First-principles data

CaSi₂B₂O₈ [Pnma] by PBE -> energy of formation -2.7 eV per atom